Task: estimate the r2SCAN meta-GGA result for Rh$_{2}$Si (001) [Pnma].
Answer: vacuum work function 4.65 eV

Q: What does r2SCAN meta-GGA give for La2Pt2InSnGe2 [Immm]?
A: The net magnetic moment μ is 0.00 Bohr magnetons per atom.

Q: What does PET-MAD, by classical dynamics give for Pb2CdF6 [Immm] (element: F, temperature: 800, vacancies: 0)?
A: The log₁₀ D$_{tr}$ of F in the defect-free crystal at 800 K (uMLIP-MD, value or upper bound) is -4.99 cm²/s, the log ionic conductivity log₁₀ σ_F at 800 K, or its upper bound, from universal-potential MD simulations of the ideal crystal is 0.28 S/cm and the universal-potential MD activation energy Q for fluorine diffusion in the ideal crystal is 0.33 eV.

Q: What does r2SCAN meta-GGA give for PdPtCu [P2/m]?
A: The net magnetic moment μ is 0.00 Bohr magnetons per atom.